With r2SCAN+SOC, we obtain for VNb₂TaC₂(11-20) surface (P3m1) (7.7 Å thick layer) (remark: doubtful: it includes the strain energy of another functional's geometry) a specific surface energy of 3.29 J/m².